According to PET-OMat-S (machine-learned potential), a neutral Hf vacancy in HfTi6Sn4 (R-3m) (44-atom cell, from the pure elements) has an E_form of 2.0 eV.
According to DFT-HSE06, a neutral tin monovacancy in tetragonal Tl2MnSnTe4 (I-42m, #121) (32-atom host supercell, chemical potentials taken from the elemental phases) (remark: not the ground state; doubtful: it includes the strain energy of another functional's geometry) has an E_form of 3.7 eV.
At the AM05 level, a neutral B interstitial in YbNi2Ge2 (I4/mmm) (25-atom cell, from the pure elements) (remark: doubtful: it includes the strain energy of another functional's geometry) shows an E_form of 1.4 eV.
At the DFT-PBEsol level, a neutral Fe-on-La antisite in La2FeSnO6 (R-3) (40-atom cell, from the pure elements) (remark: not the ground state) shows an E_form of 6.1 eV.
According to DFT-PBEsol, a neutral aluminum monovacancy in orthorhombic NaAlP2S6 (Fdd2, #43) (40-atom host supercell, chemical potentials taken from the elemental phases) has an E_form of 5.5 eV.
At the DFT-PBEsol level, a neutral Si vacancy in BaCuSi (P4/nmm) (24-atom cell, from the pure elements) shows an E_form of 1.5 eV.
At the rVV10 level, a neutral Se vacancy (3-fold site) in Sn2Se3 (R-3m) (35-atom cell, Sn-rich) shows an E_form of 0.3 eV.
According to DFT-r2SCAN, a neutral uranium-on-iron antisite (site 2 of 2) in monoclinic UFe8Al4 (C2/m, #12) (26-atom host supercell, chemical potentials taken from the elemental phases) (remark: doubtful: it includes the strain energy of another functional's geometry) has an E_form of -0.6 eV.